Computed values

r2SCAN run on CoFeNi in Pnma, #62, (001) surface, 14.9 Å thick film finished: computed band gap = 0.0 eV
HSE06 run on BPtV in Cmcm, #63, (100) surface, 9.3 Å thick film finished: computed band gap = 0.0 eV